First-principles data

We ran PBE+D3(BJ) on the barium strontium tin oxide BaSr<sub>2</sub>Sn<sub>3</sub>O<sub>9</sub> (No. 164) (remark: doubtful: the cell and its end members may not have kept one structure) and found that its BaSnO<sub>3</sub>–SrSnO<sub>3</sub> mixing energy (Pm-3m endmembers as reference) is 1.854 meV/atom.
We ran HSE06 hybrid DFT on the barium strontium tin oxide Ba<sub>2</sub>SrSn<sub>3</sub>O<sub>9</sub> (No. 164) (remark: doubtful: it includes the strain energy of another functional's geometry) and found that its BaSnO<sub>3</sub>–SrSnO<sub>3</sub> mixing energy (Pm-3m endmembers as reference) is 1.473 meV/atom.